Simulation summary

Sc3MgRu2 in P4/mmm was studied in PBEsol + Boltzmann transport (remark: the same calculation in r2SCAN missed its lab check), where its λa at 295 K, electron mean free path from (ρλ)_a/ρph,a equals 9.54 nm, its c-axis electron mean free path at 295 K, ρλ/ρph equals 10.1 nm, its electron mean free path along [100], weighted by contribution to the current, at 295 K equals 10.7 nm and its current-weighted average electronic mean free path in the c direction at 295 K equals 11.0 nm.

Within RPBE + Boltzmann transport, HfNi2Si2 in I4/mmm (remark: the same calculation in r2SCAN missed its lab check) is found to have a λa at 295 K, electron mean free path from (ρλ)_a/ρph,a of 7.29 nm, a c-axis electron mean free path at 295 K, ρλ/ρph of 8.12 nm, an electron mean free path along [100], weighted by contribution to the current, at 295 K of 8.15 nm and a current-weighted average electronic mean free path in the c direction at 295 K of 8.86 nm.

B2 ScAg in Pm-3m, #221 was studied in RPBE + Boltzmann transport (remark: the same calculation in r2SCAN missed its lab check), where its carrier mean free path of the electrons at 295 K, as the ρλ product over the electron-phonon resistivity equals 5.84 nm and its electronic mean free path at 295 K, weighted by contribution to the current equals 6.07 nm.

Within PBEsol + Boltzmann transport, Nb2AlC MAX phase in P6_3/mmc, #194 (remark: the same calculation in r2SCAN missed its lab check) is found to have a λa at 295 K, electron mean free path from (ρλ)_a/ρph,a of 8.35 nm, a c-axis electron mean free path at 295 K, ρλ/ρph of 6.94 nm, an electron mean free path along [100], weighted by contribution to the current, at 295 K of 9.45 nm and a current-weighted average electronic mean free path in the c direction at 295 K of 7.78 nm.

the Au-In compound AuIn2 in Fm-3m, #225 was studied in RPBE + Boltzmann transport (remark: the same calculation in r2SCAN missed its lab check), where its carrier mean free path of the electrons at 295 K, as the ρλ product over the electron-phonon resistivity equals 12.4 nm and its electronic mean free path at 295 K, weighted by contribution to the current equals 12.9 nm.

Within r2SCAN + Boltzmann transport, β1-NiZn (remark: this method missed its lab check) is found to have a λa at 295 K, electron mean free path from (ρλ)_a/ρph,a of 27.7 nm, a c-axis electron mean free path at 295 K, ρλ/ρph of 25.3 nm, an electron mean free path along [100], weighted by contribution to the current, at 295 K of 29.2 nm and a current-weighted average electronic mean free path in the c direction at 295 K of 27.7 nm.

bcc Ta was studied in RPBE + Boltzmann transport (remark: the mean free path is too short for Boltzmann transport to be reliable), where its carrier mean free path of the electrons at 295 K, as the ρλ product over the electron-phonon resistivity equals 3.14 nm and its electronic mean free path at 295 K, weighted by contribution to the current equals 3.51 nm.

Within PBEsol + Boltzmann transport, Ti2PbC (titanium lead carbide) in P6_3/mmc, #194 (remark: the same calculation in r2SCAN missed its lab check) is found to have a λa at 295 K, electron mean free path from (ρλ)_a/ρph,a of 7.21 nm, a c-axis electron mean free path at 295 K, ρλ/ρph of 6.94 nm, an electron mean free path along [100], weighted by contribution to the current, at 295 K of 7.87 nm and a current-weighted average electronic mean free path in the c direction at 295 K of 7.51 nm.

B2 ScAl in Pm-3m was studied in r2SCAN + Boltzmann transport (remark: this method missed its lab check), where its carrier mean free path of the electrons at 295 K, as the ρλ product over the electron-phonon resistivity equals 13.6 nm and its electronic mean free path at 295 K, weighted by contribution to the current equals 13.9 nm.

Within PBEsol + Boltzmann transport, Mg2Ni3P in R-3m (remark: the same calculation in r2SCAN missed its lab check) is found to have a λa at 295 K, electron mean free path from (ρλ)_a/ρph,a of 6.52 nm, a c-axis electron mean free path at 295 K, ρλ/ρph of 6.74 nm, an electron mean free path along [100], weighted by contribution to the current, at 295 K of 7.62 nm and a current-weighted average electronic mean free path in the c direction at 295 K of 7.25 nm.

ZrIr in Cmcm was studied in PBEsol + Boltzmann transport (remark: the same calculation in r2SCAN missed its lab check), where its λa at 295 K, electron mean free path from (ρλ)_a/ρph,a equals 12.0 nm, its electron mean free path λ along b at 295 K, from the ρλ product and the phonon-limited resistivity equals 10.2 nm, its c-axis electron mean free path at 295 K, ρλ/ρph equals 13.2 nm, its electron mean free path along [100], weighted by contribution to the current, at 295 K equals 12.7 nm, its b-axis electron mean free path at 295 K (current-weighted average) equals 12.0 nm and its current-weighted average electronic mean free path in the c direction at 295 K equals 14.4 nm.

CaAg in Cmcm was studied in r2SCAN + Boltzmann transport (remark: this method missed its lab check), where its λa at 295 K, electron mean free path from (ρλ)_a/ρph,a equals 11.7 nm, its electron mean free path λ along b at 295 K, from the ρλ product and the phonon-limited resistivity equals 11.4 nm, its c-axis electron mean free path at 295 K, ρλ/ρph equals 13.5 nm, its electron mean free path along [100], weighted by contribution to the current, at 295 K equals 13.6 nm, its b-axis electron mean free path at 295 K (current-weighted average) equals 13.6 nm and its current-weighted average electronic mean free path in the c direction at 295 K equals 14.8 nm.

NiSi2 in Fm-3m was studied in RPBE + Boltzmann transport (remark: the same calculation in r2SCAN missed its lab check), where its carrier mean free path of the electrons at 295 K, as the ρλ product over the electron-phonon resistivity equals 10.9 nm and its electronic mean free path at 295 K, weighted by contribution to the current equals 12.3 nm.

Within RPBE + Boltzmann transport, Al5Mo in R-3c (remark: the same calculation in r2SCAN missed its lab check) is found to have a λa at 295 K, electron mean free path from (ρλ)_a/ρph,a of 10.4 nm, a c-axis electron mean free path at 295 K, ρλ/ρph of 9.15 nm, an electron mean free path along [100], weighted by contribution to the current, at 295 K of 11.3 nm and a current-weighted average electronic mean free path in the c direction at 295 K of 10.7 nm.

C49 HfSi2 in Cmcm was studied in r2SCAN with spin–orbit coupling + Boltzmann transport (remark: the same calculation in r2SCAN missed its lab check), where its λa at 295 K, electron mean free path from (ρλ)_a/ρph,a equals 13.2 nm, its electron mean free path λ along b at 295 K, from the ρλ product and the phonon-limited resistivity equals 10.4 nm, its c-axis electron mean free path at 295 K, ρλ/ρph equals 13.2 nm, its electron mean free path along [100], weighted by contribution to the current, at 295 K equals 14.9 nm, its b-axis electron mean free path at 295 K (current-weighted average) equals 11.3 nm and its current-weighted average electronic mean free path in the c direction at 295 K equals 14.6 nm.

half-Heusler MgAuSn in F-43m, #216 was studied in r2SCAN + Boltzmann transport (remark: this method missed its lab check), where its carrier mean free path of the electrons at 295 K, as the ρλ product over the electron-phonon resistivity equals 16.3 nm and its electronic mean free path at 295 K, weighted by contribution to the current equals 17.1 nm.

Within r2SCAN + Boltzmann transport, D0a MoNi3 (with the a axis shorter than b) (remark: this method missed its lab check) is found to have a λa at 295 K, electron mean free path from (ρλ)_a/ρph,a of 4.41 nm, an electron mean free path λ along b at 295 K, from the ρλ product and the phonon-limited resistivity of 4.89 nm, a c-axis electron mean free path at 295 K, ρλ/ρph of 4.79 nm, an electron mean free path along [100], weighted by contribution to the current, at 295 K of 5.26 nm, a b-axis electron mean free path at 295 K (current-weighted average) of 5.31 nm and a current-weighted average electronic mean free path in the c direction at 295 K of 5.95 nm.

LiRuGa2 in Fm-3m was studied in PBEsol + Boltzmann transport (remark: the same calculation in r2SCAN missed its lab check), where its carrier mean free path of the electrons at 295 K, as the ρλ product over the electron-phonon resistivity equals 4.64 nm and its electronic mean free path at 295 K, weighted by contribution to the current equals 5.06 nm.

LiAg2Ge in Fm-3m was studied in r2SCAN with spin–orbit coupling + Boltzmann transport (remark: the same calculation in r2SCAN missed its lab check; the phonons aren't converged), where its carrier mean free path of the electrons at 295 K, as the ρλ product over the electron-phonon resistivity equals 8.66 nm and its electronic mean free path at 295 K, weighted by contribution to the current equals 9.09 nm.

Within RPBE + Boltzmann transport, the Li-Mg-In compound Li2MgIn in Fm-3m, #225 (remark: the same calculation in r2SCAN missed its lab check) is found to have a carrier mean free path of the electrons at 295 K, as the ρλ product over the electron-phonon resistivity of 11.4 nm and an electronic mean free path at 295 K, weighted by contribution to the current of 12.0 nm.

Within r2SCAN + Boltzmann transport, L10 PdZn (remark: this method missed its lab check) is found to have a λa at 295 K, electron mean free path from (ρλ)_a/ρph,a of 29.7 nm, a c-axis electron mean free path at 295 K, ρλ/ρph of 27.7 nm, an electron mean free path along [100], weighted by contribution to the current, at 295 K of 32.4 nm and a current-weighted average electronic mean free path in the c direction at 295 K of 30.4 nm.

9R Li in R-3m, #166 was studied in PBEsol + Boltzmann transport, where its λa at 295 K, electron mean free path from (ρλ)_a/ρph,a equals 9.43 nm, its c-axis electron mean free path at 295 K, ρλ/ρph equals 9.77 nm, its electron mean free path along [100], weighted by contribution to the current, at 295 K equals 10.1 nm and its current-weighted average electronic mean free path in the c direction at 295 K equals 10.4 nm.

tetragonal Al3Zr (D023 structure) was studied in RPBE + Boltzmann transport (remark: the same calculation in r2SCAN missed its lab check), where its λa at 295 K, electron mean free path from (ρλ)_a/ρph,a equals 18.2 nm, its c-axis electron mean free path at 295 K, ρλ/ρph equals 17.1 nm, its electron mean free path along [100], weighted by contribution to the current, at 295 K equals 19.1 nm and its current-weighted average electronic mean free path in the c direction at 295 K equals 18.5 nm.

Pd2B (palladium boride) in Pnnm, #58 was studied in r2SCAN + Boltzmann transport (remark: this method missed its lab check), where its λa at 295 K, electron mean free path from (ρλ)_a/ρph,a equals 12.6 nm, its electron mean free path λ along b at 295 K, from the ρλ product and the phonon-limited resistivity equals 10.1 nm, its c-axis electron mean free path at 295 K, ρλ/ρph equals 9.87 nm, its electron mean free path along [100], weighted by contribution to the current, at 295 K equals 13.6 nm, its b-axis electron mean free path at 295 K (current-weighted average) equals 11.1 nm and its current-weighted average electronic mean free path in the c direction at 295 K equals 11.1 nm.

A15 Mo3Sn was studied in PBEsol + Boltzmann transport (remark: the same calculation in r2SCAN missed its lab check), where its carrier mean free path of the electrons at 295 K, as the ρλ product over the electron-phonon resistivity equals 5.70 nm and its electronic mean free path at 295 K, weighted by contribution to the current equals 5.88 nm.

Ru2Si (ruthenium silicide) in Pnma, #62 was studied in r2SCAN + Boltzmann transport (remark: this method missed its lab check; the mean free path is too short for Boltzmann transport to be reliable), where its λa at 295 K, electron mean free path from (ρλ)_a/ρph,a equals 2.73 nm, its electron mean free path λ along b at 295 K, from the ρλ product and the phonon-limited resistivity equals 3.53 nm, its c-axis electron mean free path at 295 K, ρλ/ρph equals 3.09 nm, its electron mean free path along [100], weighted by contribution to the current, at 295 K equals 3.20 nm, its b-axis electron mean free path at 295 K (current-weighted average) equals 4.16 nm and its current-weighted average electronic mean free path in the c direction at 295 K equals 3.55 nm.

Within PBEsol + Boltzmann transport, cubic Laves phase Al2La (remark: the same calculation in r2SCAN missed its lab check; the mean free path is too short for Boltzmann transport to be reliable) is found to have a carrier mean free path of the electrons at 295 K, as the ρλ product over the electron-phonon resistivity of 3.12 nm and an electronic mean free path at 295 K, weighted by contribution to the current of 3.65 nm.

fluorite-type PtGa2 in Fm-3m, #225 was studied in RPBE + Boltzmann transport (remark: the same calculation in r2SCAN missed its lab check), where its carrier mean free path of the electrons at 295 K, as the ρλ product over the electron-phonon resistivity equals 6.08 nm and its electronic mean free path at 295 K, weighted by contribution to the current equals 6.50 nm.

Within r2SCAN with spin–orbit coupling + Boltzmann transport, ScRu3C (scandium ruthenium carbide) in Pm-3m, #221 (remark: the same calculation in r2SCAN missed its lab check) is found to have a carrier mean free path of the electrons at 295 K, as the ρλ product over the electron-phonon resistivity of 9.67 nm and an electronic mean free path at 295 K, weighted by contribution to the current of 11.8 nm.

Within r2SCAN with spin–orbit coupling + Boltzmann transport, L21 AgAuZn2 (remark: the same calculation in r2SCAN missed its lab check) is found to have a carrier mean free path of the electrons at 295 K, as the ρλ product over the electron-phonon resistivity of 12.2 nm and an electronic mean free path at 295 K, weighted by contribution to the current of 12.9 nm.

Within PBEsol + Boltzmann transport, MnP-type PdSi in Pnma (remark: the same calculation in r2SCAN missed its lab check) is found to have a λa at 295 K, electron mean free path from (ρλ)_a/ρph,a of 9.38 nm, an electron mean free path λ along b at 295 K, from the ρλ product and the phonon-limited resistivity of 9.28 nm, a c-axis electron mean free path at 295 K, ρλ/ρph of 10.6 nm, an electron mean free path along [100], weighted by contribution to the current, at 295 K of 9.82 nm, a b-axis electron mean free path at 295 K (current-weighted average) of 9.82 nm and a current-weighted average electronic mean free path in the c direction at 295 K of 10.9 nm.

Within r2SCAN with spin–orbit coupling + Boltzmann transport, CrB-type YSi in Cmcm (remark: the same calculation in r2SCAN missed its lab check) is found to have a λa at 295 K, electron mean free path from (ρλ)_a/ρph,a of 8.23 nm, an electron mean free path λ along b at 295 K, from the ρλ product and the phonon-limited resistivity of 9.00 nm, a c-axis electron mean free path at 295 K, ρλ/ρph of 6.98 nm, an electron mean free path along [100], weighted by contribution to the current, at 295 K of 8.25 nm, a b-axis electron mean free path at 295 K (current-weighted average) of 9.28 nm and a current-weighted average electronic mean free path in the c direction at 295 K of 7.75 nm.